DFT results

Task: estimate the r²SCAN ΔSCF on r²SCAN+rVV10 geometries result for a surface O atom (bonded to H and Si, and to Hf of the adsorbate; donating an H bond to O; 0.1 Å below the adsorbate-free surface's top heavy atom) beside intact adsorbed HfBr4 on α-cristobalite SiO2(101) with 4.9 single silanols per nm² (coverage 0.61 per nm²) (remark: its lab check passed, but had no case like this).
Answer: O 1s XPS binding energy referred to the vacuum level of the surface before adsorption and calibrated to a single measured peak 539.35 eV, O 1s BE shift from the substrate signal 1.38 eV, initial-state component of the O 1s binding energy shift with respect to the substrate line 1.51 eV and O 1s XPS shift due to final-state effects, measured from the substrate's own peak -0.13 eV

Task: estimate the HSE06 ΔSCF on r²SCAN+rVV10 geometries result for a Cl atom (bonded to Mo, and to Zn of the surface; Cl-Mo 2.48 Å, Cl-surface Zn 2.42 Å) of intact adsorbed MoO2Cl2 on (0001) face of wurtzite-structure ZnO after hydroxylation, carrying 5.6 OH bridges per nm² (coverage 0.92 per nm²) (remark: its lab check passed, but had no case like this; the slab has an unscreened polarization field; partly dissociated, with a bond stretched by over 18%; the slab's own field lowers the top's lines by roughly 0.2 eV against the substrate's; a bond of the surface opens).
Answer: Cl 2p3/2 XPS binding energy referred to the vacuum level of the surface before adsorption and calibrated to a single measured peak 202.50 eV